{"compound": "C2H2N2S2", "space_group": "Pbca", "system": "at 1.5 GPa", "method": "r²SCAN+D3(BJ)-ATM", "calculated VBM–CBM gap [eV]": 2.96}